compound; symmetry; system; method; result
Li2MgI4; Cmmm; neutral I vacancy (5-fold site), 42-atom cell; HSE12s; "calculated widest gap near the Fermi level 2.918 eV; calculated gap between filled and empty levels 1.070 eV; net spin moment of the cell 1 μB; largest spin moment on one atom 0.091 μB"
Ti₂TaAl₃; Cmmm, no. 65; (010) surface, 17.8 Å film; optB88-vdW; work function 4.2 eV
GeSi₃C₃Sn; Amm2, no. 38; N_C defect (4-fold site), 1 in 12; DFT (PBEsol); substitution energy -1.6 eV
In₇GaSe₅S₃; Pm, no. 6; -; rVV10; bulk modulus 29 GPa